Simulation summary

- InGaSSe, sheet: revPBE+D3(BJ) calculated smallest direct gap 1.441 eV
- PtSSe, freestanding sheet: PBE+D3(BJ) calculated smallest direct gap 1.659 eV
- molybdenum ditelluride, freestanding sheet, two layers, parallel, Te over a hollow: LDA (VWN) calculated smallest direct gap 1.058 eV
- ZrSSe, sheet: PBE+D3(BJ) calculated smallest direct gap 1.236 eV